Calculated properties

Pt5SSe5Te4 (#156) by PBE (remark: doubtful: it includes the strain energy of another functional's geometry) → formation enthalpy -0.3 eV/atom